Task: estimate the DFT-HSE06 result for monoclinic GeSe2S in P21/c.
Answer: theoretical least direct gap 2.64 eV

Task: estimate the DFT-r2SCAN result for tetragonal Al3Si in P4/mmm.
Answer: volume 15.9 Å³ per atom

Task: estimate the DFT-r2SCAN result for orthorhombic MgCoSnS3 in Pnma.
Answer: density 3.71 g/cm³ and cohesive energy 3.93 eV/atom

Task: estimate the r2SCAN+rVV10 result for tetragonal MgHg7Te8 in P-4m2.
Answer: bulk modulus 42 GPa